DFT results

Calculations on Mg6As3P (space group Ia-3) with r²SCAN+rVV10 yield a modulus of rigidity of 31 GPa and a Young's modulus E of 80 GPa.

Calculations on monoclinic SnGeTe2 (space group P2/m) with r2SCAN yield a modulus of rigidity of 13 GPa and a Young's modulus E of 31 GPa.

Calculations on Li3Cu3In6Sn2S14 (space group P1) with r²SCAN+rVV10 yield a modulus of rigidity of 20 GPa and a Young's modulus E of 54 GPa.

Calculations on Zn2SiS2 (space group Imm2) with r2SCAN yield a modulus of rigidity of 40 GPa and a Young's modulus E of 104 GPa.

With r²SCAN+rVV10, we obtain for orthorhombic NaAl3(N3)N3 (space group Pmn21) a modulus of rigidity of 54 GPa and a Young's modulus E of 136 GPa.

With r2SCAN, we obtain for monoclinic TlPb2InSe4 (space group C2/m) a modulus of rigidity of 17 GPa and a Young's modulus E of 43 GPa.

Calculations on Ba8Al16O31 (space group P1) with r2SCAN yield a modulus of rigidity of 44 GPa and a Young's modulus E of 114 GPa.

Calculations on NiBi2 (space group Fm-3m) with r²SCAN+rVV10 yield a modulus of rigidity of 19 GPa and a Young's modulus E of 52 GPa.